Simulation summary

PET-OMat-S (machine-learned potential) predicts that PuB2C (R-3m) has a formation energy of -0.5 eV/atom. DFT (LDA) gives lithium orthoniobate (Pmn2_1) (remark: doubtful: it includes the strain energy of another functional's geometry) a formation energy of -2.7 eV/atom. DFT (LDA) gives Bi2SbAs5Te6 (Pm) (remark: doubtful: it relaxed to a cell whose proportions differ from the given one's by over 8%) a formation energy of 0.0 eV/atom. DFT-PBEsol gives Ru2CoAl3 (P4/mmm) a formation energy of -0.6 eV/atom. DFT-PBEsol gives Ti6SiC2 (P-6) a formation energy of -0.6 eV/atom. PET-OMat-S (machine-learned potential) gives Fe5NiAl6 (Cmmm) a formation energy of -0.4 eV/atom. DFT-PBEsol gives ordered K0.5Na2.5P (P-6m2) a formation energy of -0.3 eV/atom. DFT-PBEsol gives ordered Hf2.5Ti0.5MoC2N2 (C2) a formation energy of -1.1 eV/atom. DFT-HSE06 predicts that ordered Mg0.125Cd0.5Zn0.375S (Cm) has a formation energy of -0.9 eV/atom. SevenNet-0 (machine-learned potential) predicts that a free-standing 2D crystal of ordered VSnS2.5Se1.5 (Cm) (layer count 1) (remark: doubtful: it includes the strain energy of another functional's geometry) has a formation energy of -0.6 eV/atom. DFT-HSE06 predicts that Al2CS (I-42d) has a formation energy of -0.7 eV/atom. optB86b-vdW predicts that NiCu2Al2 (Cm) (remark: doubtful: it includes the strain energy of another functional's geometry) has a formation energy of -0.3 eV/atom. rev-vdW-DF2 gives MnNiSe4 (C2/m) a formation energy of -0.4 eV/atom. DFT-HSE06 predicts that WCo8 (I4/mmm) has a formation energy of 0.0 eV/atom. PET-OMAD-S (machine-learned potential) predicts that Ba4AgGe (C2/c) has a formation energy of -0.3 eV/atom. DFT-HSE06 gives Ti2CoIrRh2 (P2/c) (remark: doubtful: it includes the strain energy of another functional's geometry) a formation energy of -0.6 eV/atom.